Computed values

Formula, Symmetry, Case, Theory, Remark, Result
"(O_Se–V_Se) pair, both in one Se plane, in free-standing trigonal-prismatic (2H) monolayer MoSe2", -, -, DFT-HSE06, "such sites, shapes and spins missed their lab check", "dNN(O–Mo), q = -1 2.02 angstrom; Bader (QTAIM) charge of the O atom, q = -1 -1.11 e"
2H-moly disulfide, P6_3/mmc, O substitutional on S, DD-RSH-CAM, -, minimum O–Mo interatomic distance in charge state 0 2.05 angstrom; off-center displacement of O (charge state 0) 0.48 angstrom